First-principles data

With r2SCAN meta-GGA, we obtain for the orthorhombic CaFe2SiC (001) surface (No. 63) a surface energy of 2.11 J/m².

With r2SCAN meta-GGA, we obtain for tetragonal BaMoO4 a formation energy of -2.76 eV per atom. In the lab, it shows a formation enthalpy of -373.8 kcal/mol, or -2.702 eV/atom (298 K).

Calculations on multilayer Ti3C2 MXene with r2SCAN meta-GGA yield a volume of 12.3 Å³ per atom.

Calculations on KAgSe (P4/nmm) with r2SCAN+rVV10 yield a density of 4.93 g/cm³, an energy above competing phases of 8 meV/atom and a cohesive energy of 3.06 eV/atom. As measured, KAgSe (P4/nmm) has a density of 4.84 g/cm³ (PbFCl type, X-ray density, X-ray diffraction).